First-principles data

the reaction SiHF* → SiH* + F* on Si/Ti-terminated Ti5Si3(0001) was studied in r2SCAN+rVV10//rev-vdW-DF2 (remark: the same calculation in rev-vdW-DF2 missed its lab check; run without spin, with rev-vdW-DF2's change with spin added; the program warned about an electronic state; the barrier may be too low, as DFT didn't follow the whole path), where its forward activation barrier from the adsorbed reactant equals 0.24 eV.
a shorted capacitor of polar (Pca21) Hf0.5Zr0.5O2 (001) between N-ended ZrN(111) electrodes (8 cation planes thick, ordered alloy, rock-salt ZrN strained to fit the film, abrupt single-domain model, polarization counted from cubic fluorite, planes counted from the interface that the polarization points away from) was studied in r2SCAN+rVV10 (remark: not checked against measurements; the electrode is strained by up to 6.7%; an electrode reconstructed), where its DOS at the Fermi level in cation layer 1 equals 0.00032 per eV per cation, its DOS at the Fermi level in cation layer 2 equals 2.8e-05 per eV per cation, its DOS at the Fermi level in cation layer 3 equals 2.6e-06 per eV per cation, its DOS at the Fermi level in cation layer 4 equals 1.1e-06 per eV per cation, its DOS at the Fermi level in cation layer 5 equals 7.3e-06 per eV per cation and its DOS at the Fermi level in cation layer 6 equals 7.9e-05 per eV per cation.
Within DD-PBE0 on HSE06 geometries, iron incorporated on the gallium sublattice complexed with indium incorporated on the gallium sublattice (FeGa–InGa) in monoclinic gallium sesquioxide (charge 0, spin 5/2, on the Ga site with 6 O at a mean 2.00 Å and the Ga site with 6 O at a mean 2.00 Å, about C1 symmetry, nucleus: In with 6 O at 2.08 to 2.19 Å, part of the defect, 3.1 Å from the atom with the most spin) (remark: the isotropic part lacks core polarization) is found to have an isotropic hyperfine coupling constant a_iso for ¹¹⁵In of 6.00 MHz and an anisotropic ¹¹⁵In hyperfine interaction constant b (A∥ = a + 2b) of 0.60 MHz.
the elementary step MoI4* + H* ⟶ MoI3* + HI* on H-precovered Mo(110) at 10.7 H per nm² (A = 1.12 nm²) was studied in r2SCAN+rVV10//rev-vdW-DF2 (remark: the same calculation in rev-vdW-DF2 missed its lab check on clean surfaces' barriers; it may split as it lands; the barrier may be too high, as the path starts above the reactants' lowest state; close to its periodic image, so may depend on the cell's size; only an estimate, as no saddle converged), where its ΔE‡ from the separately adsorbed reactants equals 2.63 eV.
Iridium incorporated on the aluminum sublattice (IrAl) in alpha-aluminum(III) oxide (charge +2, spin 1, about C1 symmetry, nucleus: Al with 6 O at 1.81 to 2.04 Å, 2.89 Å from the atom with the most spin) was studied in hybrid DFT (HSE06) (remark: the isotropic part lacks core polarization), where its ²⁷Al isotropic hyperfine coupling constant equals 7.08 MHz and its ²⁷Al anisotropic hyperfine constant b (A∥ = a + 2b) equals 1.17 MHz.
A Zn atom (neighbours O at 2.00, 2.04, 2.10, 2.18 and 2.20 Å; nearest metal In at 3.09 Å) in amorphous InGaZnO_x (In/Ga/Zn molar ratio 4/1/1) (no defects, quench #6) was studied in HSE06 ΔSCF on r2SCAN geometries (remark: not checked against measurements; a learned potential made the glass), where its XPS chemical shift ΔEb of the Zn 2p level relative to its mean in the defect-free film equals -0.20 eV.
Within r2SCAN+rVV10 on rescaled r2SCAN geometries, the Cl–vacancy complex in wolfram (space group Pm-3n) (most stable inequivalent W site, Cl coordinated by 8 W, vacancy formation included, Cl from HCl releasing H2) (remark: not checked against measurements) is found to have an E_sol (no ZPE) of 5.36 eV and an energy of solution corrected for zero-point vibrations using r2SCAN frequencies of 5.36 eV.
Within DFT (r2SCAN), the recoil ejection of F from the surface of Si(110), with one H on each top Si atom, then modified (H replaced by F: 9.6 per nm²) (kick along the outward normal to the F atom, which has 1 F-Si bond to the surface and lies 0.05 Å below the highest atom, 1.25 nm² cell at 0 K) (remark: Bader's method divides the host's own bonds unreliably) is found to have an average Bader charge on the bonded Si neighbours prior to recoil of 0.91 e.